DFT results

Compound  Symmetry  lab value  Functional  Lattice constant c [Å]  Density [g/cm³]  Mean distance to the nearest neighbour [Å]  Mean distance from Mn to its 3 nearest neighbours [Å]
MnO  P-62m, no. 189  MnO (Fm-3m): density 5.43 g/cm³ (293 K)  DFT (r2SCAN)  2.886  5.044  2.070  2.134